Calculated properties

r2SCAN meta-GGA predicts that a (110)-oriented surface of ordered Zr0.5Ti0.5O2 in I4_1md (7.1 Å film) has an ionization potential of 7.77 eV.